Q: What does r2SCAN give for CuAuGe (space group P4/nmm)?
A: The Ge quadrupolar coupling constant CQ (absolute value) is 21.1 MHz and the highest Ge NQR frequency is 3.51 MHz.

Q: What does r2SCAN give for La2TcO5 (space group I4/m)?
A: The Tc quadrupolar coupling constant CQ (absolute value) is 59.9 MHz and the highest Tc NQR frequency is 9.99 MHz.

Task: estimate the r²SCAN+U result for K2CuPd3F12 (space group C2/m).
Answer: Cu quadrupolar coupling constant CQ (absolute value) 98.2 MHz and highest Cu NQR frequency 49.1 MHz

Task: estimate the r2SCAN result for HfTi2NiPd3As4 (space group Pm).
Answer: Ni quadrupolar coupling constant CQ (absolute value) 7.14 MHz and highest Ni NQR frequency 3.97 MHz